At the optB88-vdW level, La₅Ag (space group #123) shows a mean atomic volume of 34.9 A^3/atom.